hydroxylated monoclinic HfO2(-111) surface (2.3 terminal OH/nm², 2.3 bridging OH/nm²), O atom (in C5CrO5; bonded to C; O-C 1.15 Å) of the adsorbed product of the step Cr(CO)6 → Cr(CO)5* + CO, coverage 0.76 per nm²; r²SCAN+rVV10 (remark: the product may have lower forms); height above the adsorbate-free surface's top heavy atom 4.6 Å